Calculated properties

Compound & Space group & System & Method & Remark & Result \\
\hline
amorphous InGaZnO4 of low density (4.75 g/cm³) & - & In atom (bonded to 4 O and 1 H; to 6 O without the defect; 1.91 Å from the defect) at an O vacancy holding one H (charge -1; as H on metal; the missing O was bonded to 1 In and 3 Zn; nearest metals Zn at 1.7 Å, In at 2.0 Å, Zn at 2.3 Å, Zn at 3.1 Å and Zn at 3.2 Å) & HSE06 on r²SCAN geometries & such values missed their lab check, which had only other elements; a learned potential made the glass; it may ionize in a larger cell; metals trap two of the electrons, and in HSE06 such forms are almost never as stable as charge +1 & quadrupole coupling constant C_Q of ¹¹⁵In -175 MHz \\
La$_2$PBr$_2$ & P$\bar{3}$m1, No. 164 & geometry optimized at the r²SCAN level & DFT (PBEsol) & without dispersion, so weakly bound layers or chains may lie too far apart & mean Fermi velocity v$_F$ 5.13 ×10⁵ m/s \\
cubic SiC (3C, F-43m) with 6.25% of the carbon atoms replaced by bismuth (3.0×10²¹ cm⁻³) & - & periodic dopants in charge state q = 0, undoped lattice parameters from r2SCAN, w/o SOC & TASK on r²SCAN geometries & not checked against measurements & theoretical band gap E$_g$ of the undoped host 1.990 eV \\
the gas-phase ligand exchange TiCl4 + AlI3 → TiCl3I + AlClI2 & - & - & ωB97M-V//ωB97X-D3(BJ) & not checked against measurements & enthalpy of reaction at 298 K 2.5 kJ/mol; ΔG$_{rxn}$ (100 °C, 1 bar) -5.5 kJ/mol; ΔG$_{rxn}$ (200 °C, 1 bar) -7.6 kJ/mol; ΔG$_{rxn}$ (300 °C, 1 bar) -9.7 kJ/mol; ΔG$_{rxn}$ (400 °C, 1 bar) -11.8 kJ/mol \\
perovskite SrTiO3 & - & (001) film at -1% biaxial strain, space group I4cm, pseudocubic axes a ≤ b, single domain at 0 K and fixed strain & DFT-LDA & the same calculation in r2SCAN+rVV10 missed its lab check; a very soft mode makes the permittivity uncertain normal to the film; functionals disagree over twofold along one direction; functionals disagree on how polar it is; the cell is polar, so this may be a frozen ferroelectric's response; omits the quantum motion that keeps real SrTiO3 non-polar & average total (electronic + ionic) dielectric constant 371; static dielectric constant perpendicular to the film 710; static κ along the a axis 200; total (electronic + ionic) dielectric constant along b 206; zero-frequency relative permittivity for E ∥ c 710 \\
diamond cubic elemental silicon & Fd$\bar{3}$m, No. 227 & C–Zn defect pair ($\mathrm{C_{Si}}$–$\mathrm{Zn_{Si}}$), charge 0, spin 1, about C3v symmetry, nucleus: Zn with 1 C at 2.08 Å and 3 Si at 2.55 to 2.56 Å, part of the defect, 2.55 Å from the atom with the most spin & r²SCAN on HSE06 geometries & the isotropic part lacks core polarization & isotropic hyperfine coupling constant of ⁶⁷Zn -16.5 MHz; ⁶⁷Zn dipolar hyperfine coupling T (A∥ = a$_{iso}$ + 2T) -3.50 MHz \\
dried amorphous SiO$_2$ surface exposing strained Si sites (free OH density 1.4 nm⁻²) & - & Ge2H6 adsorbed, lateral cell area: 1.45 nm² & r²SCAN+rVV10 & one patch of a glass that a learned potential made; the slab has a lower form & nearest-neighbour distance from the molecule's Ge to surface O 3.30 Å; Bader net charge of the adsorbate 0.03 e \\
amorphous In-Ga-Zn-O (In:Ga:Zn = 10:1:1) & - & O atom (neighbours In at 2.10 Å (which has 6 O), In at 2.19 Å (6 O), In at 2.26 Å (6 O), In at 2.37 Å (6 O)), defect-free quenched configuration #1, spectral broadening 1 eV, measured ZnO peak used as the energy calibration standard & r²SCAN with a full core hole & not checked against measurements; a learned potential made the glass & maximum cross-section σ$_{max}$ of the 1st of 2 O K-edge absorption peaks 1.02 Mb; O K-edge XAS peak cross-section (peak 2 of 2) 0.89 Mb \\
perovskite SrTiO3 with 2 Gd for Sr and 1 Sr vacancy in 4 formula units & - & lowest arrangement found, stress-free, space group Pm & r²SCAN+rVV10 & not checked against measurements & Sr-site ECoN 8.9; maximum displacement d$_{max}$ of Sr from its ideal site 0.09 Å; average distance from Ti to its bonded neighbors 1.940 Å; shortest bond distance involving titanium 1.815 Å; Ti-site ECoN 5.6; maximum displacement d$_{max}$ of Ti from its ideal site 0.16 Å \\
P substituting for Al at the (211) twin boundary in θ-CuAl2 & - & solute coverage 1.36 atoms/nm² & r²SCAN + Landauer transport & this method missed its lab check on pure metals' clean boundaries; may include another fault beside the boundary; may not be converged & additional specific resistance due to the solute 0.133 fΩ m²; resistance–area product (RA) 1.05 fΩ m²; average probability of electron reflection 49.9 %; Landauer conductance divided by cross-sectional area 0.4770 ×10¹⁵ S/m² \\
fluorinated m-HfO$_2$($\bar{1}$11) with 18.3 F/nm² & - & ligand transfer F* + SiHCl(CH3)2 → Cl* + SiHF(CH3)2, which hands Cl to a top Hf atom (originally bonded to 5 F and 3 O), lateral cell area of 1.31 nm² & RPBE//r²SCAN+rVV10 & not checked against measurements; the ligand ends on another atom; the starting site has a lower form; the surface is metastable, as it has a lower form & reaction energy ΔE = E(separated products) − E(separated reactants) 0.31 eV \\
gas-phase dissociative electron attachment e⁻ + Ti(NH2)3(NMe2) → Ti(NH2)2(NMe2)⁻ + NH2 & - & - & r²SCAN-D4//ωB97X-D3(BJ) & not checked against measurements; a ground state's spin is unsure & thermochemical threshold at 0 K 3.79 eV \\
β-Si$_3$N$_4$(0001) surface with 6.0 NH$_2$ and 6.0 NH groups per nm² & - & Si atom (in H2ISi; bonded to 2 H and I, and to N of the surface) of the adsorbed product of the step N-H* + SiH2I2 → N-SiH2I* + HI, surface coverage 0.67 nm⁻² & r²SCAN ΔSCF on r²SCAN+rVV10 geometries & not checked against measurements; the product may have lower forms & ΔBE(Si 2p3/2) vs. Si bonded to 2 H and 2 I in SiH$_2$I$_2$(g) -2.36 eV; initial-state contribution to the Si 2p3/2 core-level shift relative to Si bonded to 2 H and 2 I in gas-phase SiH$_2$I$_2$ -1.63 eV; ΔBE_final(Si 2p3/2) (screening term, vs Si bonded to 2 H and 2 I in gas-phase SiH$_2$I$_2$) -0.73 eV \\
amorphous In-Ga-Zn-O (In:Ga:Zn = 1:3:2) & - & O atom (bonded to 2 Ga and 1 Zn; 3.98 Å from the defect) at interstitial H (charge -1; as a hydroxyl; nearest metals Zn at 2.3 Å, Ga at 2.4 Å, Ga at 2.4 Å, In at 2.8 Å and In at 3.2 Å) & LAK on r²SCAN geometries & such values missed their lab check; a learned potential made the glass; metals trap two of the electrons, and in HSE06 such forms are almost never as stable as charge +1; includes a lasting rearrangement of the glass & ¹⁷O quadrupole coupling C_Q (eQV_zz/h) 5.06 MHz \\
amorphous In-Ga-Zn oxide (In:Ga:Zn = 1:2:1) & - & Ga atom (bonded to 4 O; 3.02 Å from the defect) at interstitial H (charge -1; as H on metal; nearest metals Ga at 1.7 Å, Zn at 1.7 Å, Ga at 2.5 Å, Zn at 2.7 Å and Ga at 3.0 Å) & HSE06 on r²SCAN geometries & such values missed their lab check; a learned potential made the glass; usually not the lowest form at this charge; includes a lasting rearrangement of the glass & ⁷¹Ga quadrupole coupling constant (C_Q) -23.0 MHz \\
interstitial H at the coincidence interface of Si-terminated CoSi2(111) with N-terminated wurtzite AlN(000-1) & - & most stable interstitial site, 1.10 nm² per solute atom, 9:13 coincidence of surface unit cells, 13.9° in-plane rotation, strain in AlN of 0.7% and 0.7% & r2SCAN meta-GGA & not checked against measurements; an idealized interface, with no sites tried inside the AlN & segregation energy referenced to an interstitial site in bulk CoSi$_2$ (negative values favor segregation) -1.24 eV \\